Calculated properties

With r2SCAN+U, we obtain for MnCrBr6 (No. 43) a magnetic moment of 0.9 μB/atom. Calculations on TlSbO3 (Pbcm) with HSE06 yield a calculated minimum direct band gap of 2.62 eV. With r2SCANh, we obtain for CdSeO3 (cadmium selenite) (No. 62) a calculated minimum direct band gap of 4.73 eV, a ρ of 5.88 g/cm3 and a signed distance to the hull of all other phases (positive above) of -50 meV/atom. With r2SCAN+rVV10, we obtain for PdCl3 (palladium trichloride) (No. 167) a ρ of 4.23 g/cm3, a cohesive energy Ec of 2.70 eV per atom and a DOS(EF) of 0.144 per eV per atom.